Formula  Symmetry  System  Functional  Result
Cu2ZnSiS3Te  Amm2  Cm order with 42% unlike pairs  PBEsol  formation energy -0.4 eV per atom
Mg3Pb3Se2Te4  P3m1  -  PBEsol  volume 36 Å³ per atom